formula	space group	theory	result
rhombohedral TiZr$_3$Se$_8$	R-3m	HSE06	calculated electronic band gap of a single layer 0.81 eV
monoclinic Cd$_2$PbBr$_6$	C2/m	HSE06	calculated electronic band gap of a single layer 4.24 eV
NpSeBr	Pmmn	HSE06	calculated electronic band gap of a single layer 2.35 eV
monoclinic Cu$_3$Se$_2$O$_6$F$_2$	C2/m	HSE06	calculated electronic band gap of a single layer 3.88 eV
PbAl(OH)2F3	P-1	HSE06	calculated electronic band gap of a single layer 6.00 eV
monoclinic ZnSeO$_3$ (zinc selenite)	C2/m	HSE06	calculated electronic band gap of a single layer 5.51 eV
monoclinic C$_{14}$H$_{16}$N$_2$O$_6$Zn	P2$_1$/c	HSE06	calculated electronic band gap of a single layer 4.85 eV
Tl2CN2	P-1	HSE06	calculated electronic band gap of a single layer 2.75 eV
monoclinic Mn$_4$SiO$_7$TeCl$_2$	P2$_1$/m	r2SCAN+U+rVV10	calculated electronic band gap of a single layer 2.99 eV; calculated monolayer bandgap with SOC 2.92 eV
rhombohedral PtMgBa$_2$	R3m	r2SCAN+rVV10	calculated electronic band gap of a single layer 0.00 eV
monoclinic Be$_4$P$_6$S$_{18}$	C2/m	HSE06	calculated electronic band gap of a single layer 2.82 eV
hexagonal TaSe$_2$ (tantalum(IV) selenide)	P6$_3$/mmc	HSE06	calculated electronic band gap of a single layer 0.66 eV
trigonal Cr$_2$MnO$_8$	P-3	HSE06	calculated electronic band gap of a single layer 2.94 eV
LiTl2CuS2	Ibam	HSE06	calculated electronic band gap of a single layer 1.77 eV
monoclinic KHICl	Pm	HSE06	calculated electronic band gap of a single layer 5.35 eV
rhombohedral GaSbO$_3$	R-3	HSE06	calculated electronic band gap of a single layer 5.24 eV
monoclinic C$_{10}$H$_8$Cl$_2$N$_2$OPb	C2	HSE06	calculated electronic band gap of a single layer 2.59 eV
rhombohedral Sr$_3$Sb$_2$Te$_2$S$_4$	R-3m	HSE06	calculated electronic band gap of a single layer 1.70 eV
trigonal Nb$_3$SI$_3$Br$_4$	P3m1	r2SCAN+rVV10	calculated electronic band gap of a single layer 1.03 eV; calculated smallest direct gap of the isolated layer 1.06 eV
RuSe	P4/nmm	r2SCAN+rVV10	calculated electronic band gap of a single layer 0.00 eV
monoclinic PbCaBr$_4$	C2/m	HSE06	calculated electronic band gap of a single layer 4.25 eV
C5H2N2O6U	C2/c	HSE06	calculated electronic band gap of a single layer 3.82 eV
BiSiSe3	R-3	HSE06	calculated electronic band gap of a single layer 2.12 eV
rhombohedral Ba$_3$Te$_2$	R-3m	HSE06	calculated electronic band gap of a single layer 0.00 eV
monoclinic C$_{10}$H$_8$Hg$_2$N$_6$S$_4$	C2/c	HSE06	calculated electronic band gap of a single layer 4.15 eV
monoclinic Pt$_2$GeO$_6$	C2/m	HSE06	calculated electronic band gap of a single layer 3.54 eV
Sb3AsS6	Cmc21	HSE06	calculated electronic band gap of a single layer 2.56 eV
rhombohedral Na$_2$Sn(OH)$_6$ (disodium tin hexahydroxide)	R-3	HSE06	calculated electronic band gap of a single layer 5.66 eV
hexagonal NbS$_2$ (niobium(IV) sulfide)	P-6m2	HSE06	calculated electronic band gap of a single layer 0.69 eV
orthorhombic ZnSb$_2$O$_3$Cl$_2$	Pnma	HSE06	calculated electronic band gap of a single layer 4.73 eV
monoclinic Nb$_8$PtSe$_{20}$	C2/m	r2SCAN+rVV10	calculated electronic band gap of a single layer 0.00 eV
monoclinic PtMnCl$_6$	C2	r2SCAN+U+rVV10	calculated electronic band gap of a single layer 1.97 eV; calculated monolayer minimum same-spin direct bandgap 1.99 eV; calculated monolayer bandgap with SOC 1.97 eV